Relaxed structures from a DFT study of Te on Si's site at the perfect screw dislocation in Si (Fd-3m)

They can include metastable forms and reference structures, such as a clean host or a free molecule. Learned potentials proposed many of the starting structures, and made any amorphous part.

The defect in the dipole's cell (Si575Te), relaxed in r2SCAN:
576
Lattice="20.3435 -18.8596 1.9249 19.8426 18.8596 -1.9245 0 0 15.3992" pbc="T T T"
Si 28.877 9.82 -0.945
Si 13.283 8.965 -0.69
Si 26.644 9.077 -0.716
Si 13.278 6.609 -0.624
Si 15.504 9.767 -0.552
Si 24.41 13.009 -0.57
Si 17.76 5.871 -0.455
Si 24.421 5.927 -0.507
Si 19.97 9.037 -0.487
Si 22.191 9.844 -0.525
Si 15.505 12.124 -0.526
Si 22.188 12.202 -0.483
Si 24.413 3.574 -0.361
Si 19.976 6.681 -0.438
Si 17.722 12.931 -0.448
Si 22.21 2.766 -0.274
Si 17.785 3.518 -0.311
Si 17.704 15.286 -0.326
Si 19.915 16.102 -0.3
Si 19.856 18.454 -0.061
Si 13.569 -0.455 0.05
Si 15.733 0.361 -0.025
Si 39.068 0.383 -0.007
Si 5.6 0.441 0.075
Si 28.768 0.518 0.328
Si 34.533 3.481 0.313
Si 24.636 -3.511 0.404
Si 13.503 -2.814 0.36
Si 5.491 2.786 0.351
Si 32.331 2.605 0.527
Si 11.318 -3.704 0.643
Si 26.855 -2.705 0.554
Si 7.721 3.509 0.604
Si 11.303 -6.023 0.718
Si 7.712 5.884 0.701
Si 29.143 -6.668 0.84
Si 29.976 6.717 0.921
Si 30.004 9.066 0.947
Si 9.049 -6.682 1.049
Si 9.926 6.653 1.05
Si 9.925 9.017 0.971
Si 31.357 -5.895 1.179
Si 27.722 6.028 1.218
Si 12.16 9.763 1.189
Si 31.346 -3.517 1.269
Si 14.407 5.843 1.348
Si 25.536 9.852 1.256
Si 25.541 12.216 1.307
Si 6.765 -2.664 1.376
Si 12.204 2.676 1.351
Si 27.593 3.72 1.395
Si 16.63 6.639 1.444
Si 23.312 6.709 1.428
Si 16.627 8.993 1.388
Si 23.31 9.065 1.387
Si 18.845 9.803 1.436
Si 14.379 12.913 1.381
Si 4.547 -3.487 1.497
Si 33.581 -2.801 1.503
Si 14.423 3.485 1.497
Si 21.094 5.902 1.498
Si 18.84 12.158 1.471
Si 21.057 12.965 1.464
Si 10.287 -0.552 1.601
Si 25.456 2.796 1.608
Si 21.107 3.546 1.64
Si 21.034 15.319 1.595
Si 18.902 2.732 1.652
Si 33.473 -0.452 1.771
Si 23.323 -0.387 1.936
Si 2.202 0.415 1.896
Si 12.405 0.352 1.884
Si 18.984 0.382 1.914
Si 25.485 0.432 1.872
Si 35.7 0.36 1.88
Si 16.778 -0.434 1.96
Si 6.681 -0.339 2.022
Si 19.172 -16.125 2.159
Si 21.379 -15.307 2.189
Si 21.273 -3.544 2.215
Si 16.83 -2.787 2.188
Si 35.644 2.706 2.213
Si 21.352 -12.952 2.324
Si 19.087 -6.703 2.337
Si 14.618 -3.591 2.291
Si 23.483 -2.728 2.266
Si 4.368 3.575 2.277
Si 16.89 -12.222 2.359
Si 23.569 -12.148 2.403
Si 16.876 -9.863 2.416
Si 23.567 -9.791 2.438
Si 19.098 -9.059 2.376
Si 14.63 -5.945 2.419
Si 21.305 -5.898 2.35
Si 14.665 -13.023 2.459
Si 25.789 -6.629 2.517
Si 10.154 -2.775 2.511
Si 31.093 3.492 2.527
Si 12.41 -9.09 2.622
Si 25.786 -8.984 2.578
Si 12.414 -6.741 2.63
Si 28.035 -3.497 2.593
Si 8.819 2.868 2.65
Si 28.026 -5.865 2.706
Si 31.145 5.852 2.722
Si 28.783 0.561 2.84
Si 8.714 0.562 2.928
Si 28.875 9.849 2.927
Si 7.931 -5.865 3.042
Si 11.059 5.849 3.043
Si 32.506 -6.745 3.101
Si 28.863 2.869 3.134
Si 7.946 -3.497 3.155
Si 30.245 -2.769 3.222
Si 11.063 3.482 3.183
Si 13.282 6.634 3.231
Si 26.637 6.735 3.201
Si 13.276 8.997 3.164
Si 26.645 9.089 3.17
Si 15.505 9.772 3.292
Si 22.186 9.838 3.325
Si 15.502 12.125 3.312
Si 24.407 12.999 3.27
Si 34.711 -3.589 3.423
Si 17.752 5.865 3.395
Si 24.417 5.937 3.359
Si 19.97 6.675 3.411
Si 19.966 9.031 3.362
Si 22.185 12.194 3.365
Si 17.718 12.937 3.399
Si 36.925 -2.785 3.534
Si 3.399 -2.72 3.477
Si 15.559 2.696 3.481
Si 17.773 3.509 3.539
Si 24.388 3.584 3.525
Si 17.7 15.294 3.521
Si 19.912 16.104 3.55
Si 22.198 2.765 3.603
Si 26.755 -0.345 3.741
Si 3.249 -0.38 3.809
Si 36.878 -0.431 3.756
Si 15.604 0.354 3.834
Si 32.495 0.357 3.823
Si 39.086 0.383 3.814
Si 19.844 18.454 3.806
Si 13.379 -0.461 3.932
Si 20.094 -0.407 3.87
Si 5.413 0.436 3.892
Si 22.281 0.414 3.851
Si 22.503 -16.095 4.087
Si 18.027 -15.345 4.105
Si 17.948 -3.573 4.129
Si 20.158 -2.759 4.111
Si 30.379 -0.548 4.139
Si 13.489 -2.805 4.209
Si 5.485 2.794 4.198
Si 34.512 3.485 4.206
Si 18.01 -12.99 4.265
Si 24.691 -12.932 4.33
Si 20.23 -12.182 4.258
Si 20.221 -9.824 4.303
Si 22.443 -9.019 4.348
Si 15.753 -6.73 4.331
Si 22.437 -6.66 4.3
Si 17.971 -5.928 4.256
Si 24.633 -3.49 4.251
Si 32.285 2.682 4.341
Si 13.533 -12.244 4.43
Si 15.755 -9.088 4.358
Si 24.659 -5.852 4.398
Si 26.853 -2.671 4.374
Si 26.912 -12.15 4.504
Si 13.535 -9.891 4.498
Si 26.912 -9.795 4.518
Si 11.258 -3.526 4.459
Si 7.665 3.685 4.488
Si 11.263 -5.9 4.557
Si 7.672 6.004 4.566
Si 29.146 -6.686 4.695
Si 30.012 6.651 4.713
Si 29.14 -9.044 4.766
Si 9.93 9.024 4.822
Si 30.014 9.016 4.776
Si 9.044 -6.653 4.916
Si 9.923 6.667 4.895
Si 31.399 -6.022 5.014
Si 31.412 -3.702 5.085
Si 27.795 5.885 5.062
Si 12.158 9.775 5.067
Si 25.52 9.88 5.112
Si 6.774 -2.697 5.199
Si 12.212 2.647 5.229
Si 27.792 3.511 5.185
Si 14.406 5.832 5.196
Si 16.625 8.996 5.236
Si 23.303 9.07 5.241
Si 25.526 12.232 5.165
Si 14.391 12.89 5.231
Si 4.552 -3.504 5.336
Si 16.628 6.638 5.295
Si 23.302 6.714 5.285
Si 18.845 9.804 5.284
Si 18.842 12.161 5.316
Si 21.062 12.97 5.312
Si 33.601 -2.816 5.356
Si 8.693 0.531 5.449
Si 25.56 2.788 5.421
Si 14.429 3.469 5.351
Si 21.087 5.906 5.35
Si 21.042 15.327 5.441
Si 18.889 2.733 5.505
Si 21.092 3.552 5.5
Si 33.669 -0.455 5.654
Si 6.575 -0.373 5.727
Si 18.964 0.382 5.742
Si 25.68 0.443 5.687
Si 35.835 0.359 5.74
Si 16.775 -0.438 5.764
Si 23.457 -0.376 5.778
Si 2.206 0.414 5.79
Si 12.301 0.322 5.878
Si 19.165 -16.126 5.993
Si 21.379 -15.315 6.027
Si 16.822 -2.788 6.029
Si 14.612 -3.598 6.136
Si 21.287 -3.533 6.069
Si 23.503 -2.718 6.124
Si 35.68 2.701 6.06
Si 4.372 3.575 6.125
Si 21.357 -12.959 6.17
Si 16.884 -12.215 6.214
Si 19.099 -9.053 6.228
Si 19.092 -6.696 6.191
Si 21.312 -5.889 6.202
Si 14.662 -13.019 6.313
Si 23.575 -12.155 6.252
Si 16.877 -9.858 6.269
Si 23.567 -9.799 6.286
Si 14.629 -5.952 6.26
Si 12.403 -9.093 6.443
Si 25.793 -9.016 6.421
Si 12.406 -6.735 6.432
Si 25.786 -6.654 6.36
Si 28.008 -3.503 6.414
Si 8.824 2.754 6.358
Si 31.125 3.47 6.416
Si 28.011 -5.869 6.548
Si 10.163 -2.883 6.505
Si 31.138 5.841 6.57
Si 30.364 -0.579 6.659
Si 10.267 -0.578 6.781
Si 28.887 9.811 6.758
Si 7.913 -5.856 6.906
Si 30.259 -2.887 6.928
Si 11.041 5.845 6.886
Si 32.504 -6.731 6.999
Si 7.915 -3.493 7.038
Si 11.029 3.477 7.006
Si 26.65 6.724 6.989
Si 13.282 8.965 7.01
Si 26.652 9.073 6.984
Si 28.921 2.768 7.123
Si 13.277 6.61 7.077
Si 15.504 9.765 7.146
Si 24.408 13.012 7.133
Si 17.757 5.875 7.248
Si 24.434 5.927 7.194
Si 19.967 9.04 7.215
Si 22.187 9.848 7.178
Si 15.507 12.12 7.168
Si 22.184 12.205 7.219
Si 17.723 12.929 7.25
Si 34.729 -3.624 7.26
Si 3.416 -2.721 7.32
Si 15.57 2.704 7.341
Si 24.449 3.572 7.343
Si 19.974 6.684 7.266
Si 36.93 -2.792 7.39
Si 22.234 2.766 7.43
Si 17.776 3.521 7.395
Si 17.707 15.284 7.371
Si 19.917 16.101 7.397
Si 32.412 0.307 7.535
Si 36.894 -0.441 7.646
Si 19.861 18.452 7.636
Si 3.377 -0.377 7.669
Si 20.079 -0.405 7.696
Si 26.67 -0.366 7.728
Si 15.732 0.362 7.676
Si 22.286 0.413 7.654
Si 39.082 0.381 7.682
Si 13.568 -0.455 7.751
Si 5.601 0.441 7.774
Si 22.508 -16.092 7.934
Si 18.049 -15.34 7.952
Si 17.941 -3.567 7.975
Si 20.153 -2.755 7.956
Si 28.793 0.539 8.001
Si 5.491 2.786 8.048
Si 34.543 3.468 8.044
Si 18.018 -12.987 8.109
Si 20.236 -12.18 8.102
Si 20.226 -9.824 8.15
Si 22.439 -6.663 8.149
Si 17.965 -5.923 8.105
Si 24.646 -3.504 8.103
Si 13.502 -2.814 8.06
Si 24.695 -12.93 8.187
Si 15.751 -9.085 8.21
Si 22.446 -9.019 8.195
Si 15.745 -6.728 8.182
Si 24.661 -5.862 8.244
Si 26.868 -2.693 8.247
Si 32.328 2.633 8.182
Si 13.525 -12.234 8.28
Si 13.523 -9.87 8.345
Si 11.317 -3.704 8.343
Si 7.721 3.509 8.303
Si 26.908 -12.129 8.401
Si 26.91 -9.778 8.395
Si 11.304 -6.023 8.419
Si 7.712 5.884 8.4
Si 29.145 -6.672 8.54
Si 29.145 -9.036 8.618
Si 30.02 6.657 8.571
Si 30.024 9.021 8.632
Si 9.925 9.016 8.671
Si 9.053 -6.688 8.751
Si 9.925 6.652 8.75
Si 31.36 -5.906 8.879
Si 27.766 6.002 8.901
Si 12.16 9.761 8.892
Si 31.361 -3.533 8.968
Si 27.768 3.685 9.011
Si 14.405 5.844 9.049
Si 25.542 9.848 8.954
Si 25.542 12.213 9.007
Si 6.762 -2.661 9.078
Si 12.2 2.676 9.052
Si 16.627 6.643 9.145
Si 23.32 6.709 9.126
Si 16.623 8.999 9.091
Si 23.313 9.066 9.085
Si 18.842 9.805 9.137
Si 14.386 12.896 9.082
Si 4.544 -3.485 9.2
Si 33.613 -2.861 9.18
Si 14.417 3.486 9.198
Si 21.1 5.903 9.197
Si 18.837 12.16 9.173
Si 21.054 12.968 9.166
Si 10.285 -0.551 9.302
Si 18.907 2.733 9.349
Si 25.574 2.798 9.276
Si 21.116 3.546 9.335
Si 21.029 15.321 9.298
Si 33.534 -0.538 9.426
Si 23.34 -0.38 9.634
Si 35.733 0.348 9.569
Si 2.205 0.416 9.594
Si 12.403 0.352 9.584
Si 18.985 0.383 9.614
Si 25.507 0.438 9.567
Si 16.779 -0.434 9.659
Si 6.677 -0.337 9.724
Si 19.204 -16.125 9.827
Si 21.401 -15.303 9.87
Si 21.28 -3.54 9.913
Si 16.83 -2.787 9.888
Si 35.756 2.704 9.866
Si 21.358 -12.95 10.018
Si 19.089 -6.701 10.036
Si 21.308 -5.894 10.049
Si 14.618 -3.592 9.99
Si 23.491 -2.723 9.964
Si 4.369 3.575 9.974
Si 14.668 -13.031 10.148
Si 16.889 -12.222 10.06
Si 23.573 -12.145 10.1
Si 16.879 -9.864 10.115
Si 23.57 -9.788 10.136
Si 19.1 -9.057 10.075
Si 14.631 -5.947 10.118
Si 25.793 -6.625 10.215
Si 10.153 -2.774 10.21
Si 31.179 3.457 10.221
Si 12.413 -9.093 10.319
Si 25.789 -8.981 10.276
Si 12.416 -6.744 10.329
Si 28.046 -3.489 10.288
Si 28.03 -5.859 10.403
Si 8.813 2.868 10.351
Si 31.17 5.827 10.418
Si 28.81 0.571 10.521
Si 8.711 0.562 10.629
Si 28.886 9.835 10.603
Si 7.931 -5.865 10.738
Si 11.057 5.849 10.744
Si 32.508 -6.748 10.806
Si 7.944 -3.496 10.854
Si 30.26 -2.767 10.916
Si 28.932 2.868 10.861
Si 11.059 3.482 10.884
Si 13.281 6.635 10.933
Si 26.661 6.715 10.884
Si 13.275 8.997 10.867
Si 26.658 9.073 10.861
Si 15.503 9.775 11
Si 22.187 9.838 11.022
Si 15.499 12.13 11.024
Si 24.406 12.999 10.968
Si 34.725 -3.614 11.122
Si 17.753 5.866 11.093
Si 24.434 5.933 11.051
Si 19.971 6.676 11.108
Si 19.967 9.032 11.06
Si 22.185 12.195 11.064
Si 17.716 12.937 11.104
Si 36.931 -2.793 11.235
Si 3.395 -2.718 11.18
Si 15.559 2.696 11.178
Si 17.773 3.51 11.234
Si 24.438 3.579 11.186
Si 17.696 15.293 11.228
Si 22.231 2.767 11.281
Si 19.907 16.106 11.255
Si 26.778 -0.333 11.439
Si 32.581 0.241 11.445
Si 3.245 -0.377 11.513
Si 36.892 -0.439 11.454
Si 15.603 0.354 11.533
Si 22.289 0.416 11.545
Si 39.096 0.379 11.514
Si 19.838 18.456 11.515
Si 13.379 -0.461 11.631
Si 20.1 -0.405 11.567
Si 5.409 0.438 11.594
Si 22.506 -16.094 11.782
Si 18.107 -15.343 11.778
Si 17.951 -3.571 11.827
Si 20.162 -2.756 11.809
Si 30.412 -0.536 11.809
Si 32.602 2.537 11.771
Si 34.689 3.498 11.832
Si 24.64 -3.484 11.949
Si 13.489 -2.806 11.908
Si 5.476 2.796 11.902
Si 18.025 -12.989 11.957
Si 24.691 -12.93 12.029
Si 20.24 -12.177 11.955
Si 20.228 -9.82 12
Si 22.449 -9.015 12.046
Si 15.756 -6.729 12.029
Si 22.441 -6.656 11.999
Si 17.973 -5.926 11.955
Si 13.546 -12.244 12.121
Si 15.761 -9.086 12.057
Si 24.664 -5.847 12.096
Si 26.861 -2.662 12.07
Si 26.913 -12.149 12.203
Si 13.542 -9.891 12.194
Si 26.912 -9.794 12.218
Si 11.257 -3.528 12.157
Si 7.659 3.686 12.191
Si 11.264 -5.902 12.253
Si 7.671 6.005 12.267
Si 29.146 -6.682 12.394
Si 30.003 6.671 12.383
Si 29.14 -9.042 12.466
Si 9.928 9.026 12.522
Si 30.011 9.033 12.47
Si 9.047 -6.663 12.604
Si 9.922 6.668 12.595
Si 31.398 -6.017 12.716
Si 31.412 -3.696 12.788
Si 27.797 5.881 12.772
Si 12.157 9.778 12.768
Si 25.524 9.874 12.8
Si 6.772 -2.696 12.897
Si 12.212 2.647 12.928
Si 27.76 3.504 12.878
Si 14.406 5.831 12.896
Si 16.625 8.996 12.939
Si 23.307 9.067 12.935
Si 25.528 12.227 12.859
Si 14.384 12.905 12.946
Si 4.551 -3.503 13.035
Si 14.43 3.468 13.05
Si 21.089 5.905 13.044
Si 16.629 6.637 12.995
Si 23.306 6.711 12.974
Si 18.846 9.803 12.984
Si 18.842 12.161 13.018
Si 21.062 12.97 13.012
Si 33.613 -2.841 13.053
Si 8.692 0.532 13.149
Si 25.539 2.784 13.124
Si 21.041 15.327 13.143
Si 18.897 2.733 13.193
Si 21.103 3.551 13.179
Si 33.691 -0.491 13.342
Si 6.573 -0.372 13.427
Si 18.966 0.382 13.437
Si 25.685 0.441 13.385
Si 35.844 0.351 13.434
Si 16.776 -0.437 13.461
Si 23.459 -0.374 13.475
Si 2.201 0.414 13.497
Si 12.301 0.322 13.578
Si 19.188 -16.13 13.693
Si 21.393 -15.315 13.73
Si 16.823 -2.787 13.727
Si 14.613 -3.596 13.834
Si 21.289 -3.531 13.767
Si 23.504 -2.717 13.821
Si 35.709 2.696 13.753
Si 4.364 3.575 13.833
Si 21.361 -12.959 13.87
Si 16.902 -12.21 13.91
Si 19.106 -9.05 13.926
Si 19.095 -6.694 13.889
Si 21.314 -5.887 13.901
Si 14.685 -13.017 13.995
Si 23.578 -12.154 13.952
Si 16.887 -9.854 13.965
Si 23.568 -9.797 13.986
Si 14.63 -5.951 13.958
Te 31.014 3.515 13.958
Si 12.406 -9.091 14.136
Si 25.794 -9.013 14.12
Si 12.406 -6.733 14.13
Si 25.787 -6.65 14.059
Si 28.006 -3.493 14.115
Si 8.823 2.754 14.058
Si 28.012 -5.862 14.248
Si 10.163 -2.884 14.203
Si 30.348 -0.545 14.337
Si 31.131 6.115 14.322
Si 10.267 -0.579 14.48
Si 7.914 -5.861 14.596
Si 30.254 -2.86 14.624
Si 11.041 5.845 14.586
Si 32.501 -6.726 14.702
Si 7.916 -3.496 14.732
Si 11.03 3.477 14.705
Si 26.635 6.729 14.686
Si 34.715 -3.604 14.987
Si 3.416 -2.721 15.02
Si 15.576 2.703 15.037
Si 28.616 2.76 14.958
Si 36.922 -2.788 15.098
Si 32.412 0.307 15.191
Si 22.282 0.413 15.35
Si 3.376 -0.377 15.371
Si 20.077 -0.405 15.393
Si 26.649 -0.379 15.436
Si 36.878 -0.436 15.357
Si 22.498 -16.092 15.648
Si 18.069 -15.345 15.657
Si 17.942 -3.564 15.674
Si 20.153 -2.755 15.655
Si 18.022 -12.991 15.809
Si 20.238 -12.181 15.803
Si 20.225 -9.826 15.85
Si 22.435 -6.667 15.849
Si 17.968 -5.919 15.804
Si 24.693 -12.929 15.889
Si 15.763 -9.074 15.906
Si 22.445 -9.022 15.896
Si 15.749 -6.719 15.881
Si 24.657 -5.867 15.944
Si 13.565 -12.207 15.979
Si 13.533 -9.846 16.042
Si 26.907 -12.128 16.102
Si 26.909 -9.777 16.096
Si 29.144 -9.033 16.318
